| compound | space group | case | theory | near-Fermi-level density of states (DOS, window half-width ≈ 0.4 eV) [states/eV per atom] |
|---|---|---|---|---|
| trigonal Al2 Hf1 Pd3 | P-3m1, no. 164 | - | r2SCAN | 0.429 |
| monoclinic Cu1 In1 Pd4 | C2/m, no. 12 | neutral Cu_Pd (next to 2 Cu, 3 In and 7 Pd), supercell of 36 atoms | PBEsol | 0.524 |